Calculated properties

the reaction 4 MoOCl3(g) + 8 HCOOH(g) → Mo(s) + 3 MoCl4(g) + 8 CO2(g) + 4 H2(g) + 4 H2O(g) was studied in r2SCAN+rVV10//rev-vdW-DF2 (remark: this method missed its lab check, putting depositions too far uphill), where its E_elec(products) − E_elec(reactants) equals -0.04 eV, its reaction free energy at 200 °C with each gas at 1 bar equals -4.31 eV, its reaction free energy at 300 °C with each gas at 1 bar equals -5.04 eV and its reaction free energy at 400 °C with each gas at 1 bar equals -5.77 eV.
Within rev-vdW-DF2, the reaction Ru(acac)2(CO)2(g) + 18 N2O(g) → Ru(s) + 12 CO2(g) + 7 H2(g) + 18 N2(g) (acac: acetylacetonate) (remark: this method missed its lab check, putting depositions too far uphill) is found to have an E_elec(products) − E_elec(reactants) of -39.25 eV, a reaction free energy at 200 °C with each gas at 1 bar of -53.19 eV, a reaction free energy at 300 °C with each gas at 1 bar of -55.63 eV and a reaction free energy at 400 °C with each gas at 1 bar of -58.13 eV.